Computed values

The (100) facet of monoclinic Nb$_{2}$W$_{3}$Mo$_{2}$ (#12) (4.9 Å thick layer) was studied in DFT (LDA), where its density of electronic states g(E) within roughly 0.2 eV on either side of the Fermi level equals 1.387 states/eV per atom.
Within PET-MAD-S 1.6 (machine-learned potential), orthorhombic AuPb$_{4}$ (#68) is found to have a Hill shear modulus of 7.51 GPa, a Young's modulus (Voigt–Reuss–Hill average) of 21.30 GPa, an isotropic Poisson ratio (VRH) of 0.417, a polycrystalline longitudinal elastic wave velocity v$_{l}$ of 2.145 km s⁻¹, a transverse elastic wave velocity in the polycrystal of 0.808 km s⁻¹ and a θ$_{D}$ from the mean sound velocity of 88.23 K.
The (110) facet of orthorhombic Fe$_{2}$PtNi (#47) (6.4 Å thick layer) was studied in DFT (PBEsol), where its density of electronic states g(E) within roughly 0.2 eV on either side of the Fermi level equals 0.899 states/eV per atom, its spin polarization near E$_{F}$ equals -60.52 % and its maximum atom-resolved spin moment equals 2.857 μ_B.
Within DFT (PBEsol), triclinic Fe$_{2}$SbAsS$_{2}$ (#2) is found to have a formation energy of -0.53 eV atom⁻¹.